{"compound": "ScInN2", "space_group": "P-4m2", "method": "DFT (r2SCAN)", "hole mass (harmonic mean over directions) [m_e]": 1.094}